{"formula": "aqueous conversion of [Zn(C4H2O4)(H2O)5] (octahedral, singlet, ligand bound by 1 carboxyl O) to [Zn(C4H2O4)(H2O)3] (trigonal bipyramidal, singlet, ligand bound by 2 carboxyl O)", "case": "balanced by liquid water; ligand, in any protonation state: maleate", "xc": "r²SCAN-D4/SMD//B3LYP-D4 with no outer waters", "remark": "not checked against measurements", "standard Gibbs energy change at 25 °C [kJ mol⁻¹]": 6.6}
{"formula": "W5Si3", "sg": "I4/mcm", "case": "off-center N on Si's site, the 4a Si site", "xc": "r2SCAN", "remark": "not checked against measurements", "E_f − E_f,min for N sites, W-rich limit bounded by zero native defect formation energy [eV]": 0.00, "E_f − E_f,min for N sites, Si-rich limit bounded by zero native defect formation energy [eV]": 1.29, "E_f − E_f,min for N sites at mid-range chemical potentials [eV]": 0.35}
{"formula": "loss of one H atom from adsorbed CH₂CHC to the Ru(101̄1) surface, leaving CHCHC* and H*", "xc": "rev-vdW-DF2", "remark": "this method missed its lab check", "ETS − EIS, with the adsorbed reactant as initial state [eV]": 0.32}
{"formula": "Mo(110) (clean surface)", "case": "reaction Mo(CO)6 → Mo(CO)5* + CO* at a full inhibitor layer of benzotriazole (bound by benzotriazole → C6H5N3*; 2.0 per nm²), 1.54 nm² surface unit cell, gas-phase pressure of 10 Pa", "xc": "transition-state theory on optB88-vdW//r²SCAN+rVV10", "remark": "not checked against measurements; a higher saddle may lie on the way; from a constrained structure, not a true saddle; the inhibitors move aside, over an unknown barrier; the product can fall back, so it assumes a further step that takes 1 s; with estimated vibrations", "log₁₀ of the net reaction rate per surface site (s⁻¹) at 150 °C, side reactions ignored": 4.2, "log₁₀ of the net reaction rate per surface site (s⁻¹) at 250 °C, side reactions ignored": 1.2, "log₁₀ of the net reaction rate per surface site (s⁻¹) at 350 °C, side reactions ignored": -1.4}
{"formula": "amorphous Al₂O₃ (7.2 F nm⁻²)", "case": "ligand transfer F* + SiHCl(CH3)2 → Cl* + SiHF(CH3)2, which hands Cl to a top Al atom (originally bonded to 2 O and 2 F), surface unit cell of 1.11 nm²", "xc": "r²SCAN+rVV10", "remark": "one patch of a glass that a learned potential made; the surface is metastable, as it has a lower form", "equilibrium length of the newly formed Cl-Al bond in the optimized product structure [Å]": 2.08}
{"formula": "InGaZnO₄ in a low-density amorphous state at 5.24 g/cm³", "case": "O atom (bonded to 2 In, 1 Ga and 1 Zn; 3.86 Å from the defect) at interstitial H (charge +1; as a hydroxyl; nearest metals Ga at 2.4 Å, Zn at 2.4 Å, In at 3.1 Å, Ga at 3.3 Å and Ga at 3.3 Å)", "xc": "HSE06 on r²SCAN geometries", "remark": "such values missed their lab check; a learned potential made the glass; the sign means little, as η is near 1", "oxygen-17 quadrupolar coupling C_Q [MHz]": -2.40}
{"formula": "wurtzite AlN with Lu on 33.3% of the cation sites", "case": "(0001) film at +1% biaxial strain, one quasi-random Al32Lu16N48 cell, uniform polarization reversal through the layered hexagonal structure", "xc": "HSE06 on r²SCAN+rVV10 geometries", "calculated electronic band gap (at the transition state) [eV]": 2.52}
{"formula": "Al/Ni-terminated NiAl(110) with one outermost Al atom replaced by Hf", "xc": "RPBE on rescaled rev-vdW-DF2 geometries", "remark": "the same calculation in rev-vdW-DF2 missed its lab check on pure metals", "substitution energy of Hf for Al relative to bulk Hf and bulk Al [eV]": 0.28, "ΔE_seg (this site minus the equivalent site at 4.2 Å depth) [eV]": -0.46}
{"formula": "amorphous Ga-Zn-O with Ga:Zn = 1:2", "case": "Zn atom (bonded to 4 O; 3.27 Å from the defect) at an O vacancy holding one H (charge -1; as H on metal; the missing O was bonded to 4 Zn; nearest metals Zn at 1.6 Å, Zn at 1.8 Å, Zn at 1.9 Å, Zn at 2.1 Å and Zn at 2.9 Å)", "xc": "LAK on r²SCAN geometries", "remark": "such values missed their lab check; a learned potential made the glass; it may ionize in a larger cell; metals trap two of the electrons, and in HSE06 such forms are almost never as stable as charge +1", "⁶⁷Zn NMR quadrupolar coupling parameter C_Q [MHz]": -7.9}
{"formula": "AlMe3 adsorbed on α-cristobalite SiO2(101) with 4.9 NH2 per nm²", "case": "coverage 0.61 per nm², intact", "xc": "r²SCAN+rVV10", "remark": "the surface is metastable, as it has a lower form", "shortest bond length between an Al atom of the adsorbate and an N atom of the surface [Å]": 2.04, "largest Al-C bond length change upon adsorption [Å]": 0.040}
{"formula": "free-standing (112̄0)-cut membrane of corundum-structured Ga₂O₃ (R3̄c) comprising 4 cationic layers", "case": "pristine surface, indexed using lattice parameters 5.0, 5.0 and 13.4 Å", "xc": "r²SCAN+rVV10", "remark": "not checked against measurements; it may have no barrier to the lower form; only metastable", "surface excess stress parallel to the cell edge of length 5.33 Å (positive values indicate tension) [N/m]": 0.97, "surface stress f⊥ (perpendicular to the 5.33 Å cell edge, positive for tension) [N/m]": 3.37, "magnitude of the surface shear stress along the 5.33 Å cell edge [N/m]": 1.28}
{"formula": "gas-phase reaction Sn(NEtMe)4 + NH3 → Sn(NH2)(NEtMe)3 + HNEtMe", "xc": "r²SCAN-D4//PBE0-D3(BJ)", "remark": "not checked against measurements; the barrier from the reactants' complex may be much higher", "ΔH^‡ at 298 K for one step, referenced to isolated reactants [kJ mol⁻¹]": 19.4}
{"formula": "pair of neutral Zn and Zr atoms in vacuum", "case": "lowest-energy state found, with respect to the isolated atoms", "xc": "scalar-relativistic ωB97M-V", "remark": "not checked against measurements", "energy relative to the separated atoms at R = 1.3 Å [eV]": 36.96, "energy relative to the separated atoms at R = 1.4 Å [eV]": 25.01, "energy relative to the separated atoms at R = 1.5 Å [eV]": 17.11, "energy relative to the separated atoms at R = 1.6 Å [eV]": 11.89, "energy relative to the separated atoms at R = 1.8 Å [eV]": 5.668, "energy relative to the separated atoms at R = 2 Å [eV]": 2.560}
{"formula": "anion dissociation (GeH₃(NCO)⁻ → GeH₂(NCO) + H⁻, gas phase)", "xc": "ωB97M-V//ωB97X-D3(BJ)", "remark": "not checked against measurements", "dissociation energy at 0 K [eV]": 2.73}
{"formula": "a shorted capacitor of wurtzite AlN (0001) between Al(110) electrodes", "case": "8 cation planes thick, fcc Al strained to fit the film, abrupt single-domain model", "xc": "TASK on r²SCAN+rVV10 geometries", "remark": "the same calculation in HSE06 missed its lab check", "Φn (P pointing away from the interface) [eV]": 3.17, "Φn (P pointing toward the interface) [eV]": 3.27, "hole barrier height for polarization directed away from the interface [eV]": 2.83, "hole barrier Φh at the interface with positive bound polarization charge [eV]": 2.73}
{"formula": "otherwise hydrogen-terminated Si(001) 2x1 surface", "case": "reaction SiH2Cl2(g) → SiH2Cl* + Cl* (dissociative adsorption) at the two atoms of one dimer (bare Ge and bare Ge), surface cell area 2.36 nm²", "xc": "RPBE//r²SCAN+rVV10", "remark": "not checked against measurements", "pre-reaction adsorption energy, negative when bound [eV]": 0.08, "product energy referenced to the separated reactants [eV]": -0.86}
{"formula": "wurtzite AlN with Zn on 8.33% of the cation sites and Hf on 8.33% of the cation sites", "case": "(0001) film at +3% biaxial strain, one quasi-random Al40Zn4Hf4N48 cell", "xc": "r2SCAN", "remark": "not checked against measurements", "cell parameter a [Å]": 3.261, "unit-cell dimension along the c axis [Å]": 4.900}
{"formula": "breaking of the Si-N bond by HF₂⁻(aq) in SiN_x modeled as the cluster Si(NH₂)(OH)₂-NH₂", "case": "with 3 extra explicit water molecules and 1 M etchant, via an associative route", "xc": "B3LYP-D4/C-PCM", "remark": "this method missed its lab check; ωB97M-V's Si-N barriers are far below those from measured etch rates", "Gibbs energy change at 25 °C on going from the structure at the foot of the ωB97M-V barrier to the one at its top [kJ mol⁻¹]": 40.1}
{"formula": "shorted Hf₀.₅Zr₀.₅O₂-based FeCAP (Pca21 phase, (111) orientation) with Pd(111) electrodes", "case": "6-cation-plane slab with ordered cations, fcc Pd epitaxially strained to the slab, atomically abrupt contacts, no domain walls, zero of polarization at cubic fluorite", "xc": "PBEsol on r²SCAN+rVV10 geometries", "remark": "the same calculation in r2SCAN+rVV10 missed its lab check; includes any change in the interface's bonding", "ferroelectric modulation of the electron barrier height (polarisation away from minus towards the electrode) [eV]": 0.16}
{"formula": "decomposition of chemisorbed or physisorbed AlH₂F to surface-bound AlHF and H on Al/Rh-terminated RhAl(110)", "xc": "r²SCAN+rVV10//rev-vdW-DF2", "remark": "the same calculation in rev-vdW-DF2 missed its lab check", "ETS − EIS, with the adsorbed reactant as initial state [eV]": 0.02, "apparent activation energy relative to the gas-phase reactant [eV]": -3.56}
{"formula": "pair of neutral Be and Tc atoms in vacuum", "case": "lowest-lying state found, central collision (b = 0), energy in the centre-of-mass frame", "xc": "scalar-relativistic LDA", "remark": "not checked against measurements", "closest-approach distance at 1 eV [Å]": 1.468, "closest-approach distance at 3 eV [Å]": 1.374, "closest-approach distance at 10 eV [Å]": 1.187, "closest-approach distance at 30 eV [Å]": 0.982, "closest-approach distance at 100 eV [Å]": 0.751, "closest-approach distance at 300 eV [Å]": 0.541}
{"formula": "α-AlF₃(011̄2), five-coordinated site", "case": "reaction Al(NH2)* + 2 F* → Al vacancy + AlF2(NH2)(g) at a top Al atom (originally bonded to 5 F), surface unit cell of 1.92 nm²", "xc": "ωB97M-V//r²SCAN+rVV10", "remark": "not checked against measurements", "energy cost of releasing the etch product from the surface into the gas phase [eV]": 5.84}
{"formula": "W_6 on clean Ti-terminated TiN(111)", "case": "lowest total energy among the structures sampled, no cluster-surface reaction", "xc": "r²SCAN+rVV10", "remark": "this method missed its lab check; a larger cell may hold a lower, longer shape; the slab's magnetism may be an artefact", "formation energy per metal atom (reference: bulk metal) [eV]": 1.57, "Eb = (E_slab + n E_atom − E_cluster/slab)/n [eV]": 6.79, "ΔE of fission into supported clusters of size 4 and 2 [eV]": 1.51, "ΔE of fission into supported clusters of size 3 and 3 [eV]": 1.89}
{"formula": "the reaction cyclo[CH(SiCl3)CHCHCHCH]* → cyclo[CH(SiCl2)CHCHCHCH]* + Cl* on Ni/Si-terminated NiSi(010) (axes b < a < c)", "xc": "rev-vdW-DF2", "transition-state Cl–Si bond length for the bond being broken [Å]": 2.84, "magnitude of the imaginary frequency at the transition state in the rigid-slab approximation [cm⁻¹]": 114, "net QTAIM charge on the adsorbate in the transition state [e]": -1.75, "zero-point vibrational energy correction to the forward reaction barrier [eV]": -0.04}
{"formula": "ZnO (P63mc) with Zr on 2.08% of the Zn sites (8.8×10²⁰ cm⁻³)", "case": "periodic array of neutral dopants, at the undoped r2SCAN lattice, no spin-orbit coupling", "xc": "r2SCAN", "remark": "the same calculation in HSE06 missed its lab check", "calculated electron-induced band gap change in the pristine host (jellium model, equal carrier density) [eV]": -0.037, "optical gap widening in a charged cell of the undoped host with as many extra electrons and a uniform positive background [eV]": 1.621, "electron optical mass in the jellium-doped pure host at equal carrier density [m_0]": 0.522, "unscreened plasma energy ħω_p of the undoped host at the same electron density in jellium [eV]": 2.16}
{"formula": "amorphous Si₃N₄ terminated with 4.3 F atoms and 4.3 NH groups per nm²", "case": "etch step (*N)2SiF2 + HF(g) + HF(g) → (*N)SiF3 + *NH + HF(g) (HF breaking the Si-N back bond, with a second HF as the proton's relay; once the site has reacted with 1 HF), cleavage of the 1.72 Å bond of the Si initially coordinated by F at 1.58 and 1.58 Å and N at 1.72 and 1.74 Å, cell area 1.16 nm²", "xc": "r²SCAN+rVV10", "remark": "this method missed its lab check on barriers; its edge-sharing tetrahedra may be unusually reactive; one patch of a glass that a learned potential made; one site of one small amorphous model; the saddle covers only part of the step; the surface is metastable, as it has a lower form", "activation energy from the adsorbed state [eV]": 0.76, "ΔETS vs. isolated reactants [eV]": -0.27, "ΔE‡_rev (adsorbed products → TS) [eV]": 1.60}
{"formula": "Ta₂Si", "sg": "I4/mcm", "case": "Nᵢ center", "xc": "r²SCAN + defect scattering theory", "remark": "not checked against measurements; spin-orbit coupling would change it", "orientationally averaged specific residual resistivity (dilute limit) [μΩ cm per at.%]": 34.4, "Δρ0,a/c in the dilute limit [μΩ cm per at.%]": 39.9, "c-axis residual resistivity per atomic percent in the dilute limit [μΩ cm per at.%]": 23.4}
{"formula": "Cu", "sg": "Fm3̄m", "case": "solute element Ag at the (111)-oriented free surface, unreconstructed vicinal (332) surface, close-packed B-type steps (triangular microfacet), terrace width 11.7 Å, one Ag atom per 7.6 Å of step length", "xc": "r²SCAN+rVV10 on rescaled PBEsol geometries", "remark": "not checked against measurements", "step-edge binding energy Eb (most favourable terrace site to most favourable step site, positive for attraction to the step) [eV]": 0.18, "change in step line energy upon Ag segregation from the terrace to the step edge [meV/Å]": -24, "dilute-limit Boltzmann estimate of log10(best step site occupancy/best terrace site occupancy) at 25 °C": 3.1, "dilute-limit Boltzmann estimate of log10(best step site occupancy/best terrace site occupancy) at 200 °C": 2.0, "dilute-limit Boltzmann estimate of log10(best step site occupancy/best terrace site occupancy) at 400 °C": 1.4}
{"formula": "clean Si₀.₂₅Ge₀.₇₅(001)-(2×1)", "case": "reaction PH3(g) → PH2* + H* (dissociative adsorption) at the two atoms of one dimer (bare Si and bare Si), surface cell area 2.51 nm²", "xc": "r²SCAN+rVV10", "remark": "one random arrangement of the alloy", "ZPE correction to the activation barrier, relative to the adsorbed state [eV]": -0.09, "zero-point vibrational energy (ZPVE) correction to the TS energy, relative to the separated reactants [eV]": 0.00, "ΔE_ZPE of adsorption, prior to reaction [eV]": 0.09, "difference in zero-point energy between the product and the separated reactants (product minus reactants) [eV]": 0.06}
{"formula": "gas-phase dissociative ionization e⁻ + Te(SiMe3)F → Te(SiMe3) + F⁺ + 2 e⁻", "xc": "PBE0-D3(BJ)//ωB97X-D3(BJ)", "remark": "not checked against measurements", "Eth (thermochemical, 0 K) [eV]": 20.75}
{"formula": "monoclinic (P21/c) HfO2 with Sc on 6.25% of the cation sites and F on 3.12% of the anion sites", "case": "stress-free, one quasi-random Hf30Sc2O62F2 cell", "xc": "HSE06", "remark": "not checked against measurements", "shortest pseudocubic lattice parameter [Å]": 5.131, "intermediate axis length of the pseudocubic unit cell [Å]": 5.168, "longest pseudocubic lattice parameter [Å]": 5.303}
{"formula": "amorphous In-Zn-O with In:Zn = 1:5", "case": "O atom (bonded to 4 Zn; 3.19 Å from the defect) at an O vacancy (charge +2; the missing O was bonded to 4 Zn; nearest metals Zn at 1.9 Å, Zn at 2.0 Å, Zn at 2.1 Å, Zn at 2.5 Å and Zn at 2.9 Å)", "xc": "LAK on r²SCAN geometries", "remark": "such values missed their lab check; a learned potential made the glass", "oxygen-17 quadrupolar coupling C_Q [MHz]": -3.02}